Ba2SrCaS4 (#10) was studied in DFT (PBEsol), where its bulk modulus equals 51 GPa. RhCu4Al3 (P3m1) was studied in DFT (PBEsol), where its bulk modulus equals 139 GPa. tetragonal platinum(II) sulfide was studied in DFT (r2SCAN), where its bulk modulus equals 145 GPa. SrPtAl2 (#166) was studied in PET-OMat-S (machine-learned potential), where its bulk modulus equals 59 GPa. Within DFT (PBEsol), CaCdZnO3 (#11) is found to have a bulk modulus of 141 GPa. Within PET-OMAD-S (machine-learned potential), Hg8Se5Te3 (#156) is found to have a bulk modulus of 45 GPa. PdTl2Cl6 (#225) was studied in hybrid DFT (HSE06), where its bulk modulus equals 14 GPa. Within MACE-MPA-0 (machine-learned potential), InAlBSb3 (P3m1) is found to have a bulk modulus of 54 GPa. Within DFT (PBEsol), In2BP3 (#119) is found to have a bulk modulus of 86 GPa. Within hybrid DFT (HSE06), Pt2NiAl3 (#160) is found to have a bulk modulus of 143 GPa. YCu4Zn2 (#139) was studied in PET-OMat-S (machine-learned potential), where its bulk modulus equals 102 GPa. CsKTl2Pb2 (P4mm) was studied in DFT (PBEsol), where its bulk modulus equals 14 GPa. Within DFT (PBEsol), K3Lu3Se4S2 (C2/m) is found to have a bulk modulus of 42 GPa. Within HSE06+D3(BJ), SiGe3S6Se2 (#1) is found to have a bulk modulus of 18 GPa. Within DFT (PBEsol), BaAgSi (#194) is found to have a bulk modulus of 52 GPa. TaCuCo4 (#216) was studied in DFT (PBEsol), where its bulk modulus equals 243 GPa. Y2SiS (R-3m) was studied in hybrid DFT (HSE06), where its bulk modulus equals 73 GPa. Within PET-OMat-S (machine-learned potential), PbSi2CGe2 (#156) is found to have a bulk modulus of 70 GPa. Within PET-OMat-S (machine-learned potential), PbSi4GeC4 (#8) is found to have a bulk modulus of 140 GPa. HfSn2GeO8 (#12) was studied in PET-OMAD-S (machine-learned potential), where its bulk modulus equals 202 GPa. ScAl2B6 (#191) was studied in hybrid DFT (HSE06), where its bulk modulus equals 200 GPa. YHSeS (#6) was studied in vdW-DF3-opt1, where its bulk modulus equals 29 GPa. Within PET-MAD-S 1.6 (machine-learned potential), Ca4AsS2Cl (#139) is found to have a bulk modulus of 48 GPa. MgCd2ZnS4 (#25) was studied in DFT (PBEsol), where its bulk modulus equals 64 GPa. TiNi5 (#65) was studied in PET-OMat-S (machine-learned potential), where its bulk modulus equals 193 GPa. Within DFT (PBEsol), NaScSeTe (#160) is found to have a bulk modulus of 41 GPa. Ga3Al4P6Sb (#160) was studied in PET-MAD-S 1.6 (machine-learned potential), where its bulk modulus equals 75 GPa. Within DFT (PBEsol), WMoIrRh (#47) is found to have a bulk modulus of 332 GPa. Within DFT (PBEsol), BeCdSi2P4 (#82) is found to have a bulk modulus of 89 GPa. Within DFT (PBEsol), Pd3WSe5 (#146) is found to have a bulk modulus of 99 GPa. AgCaCoH6 (#216) was studied in DFT-LDA, where its bulk modulus equals 77 GPa. Within DFT (PBEsol), Sr4O2SBr2 (C2/m) is found to have a bulk modulus of 24 GPa.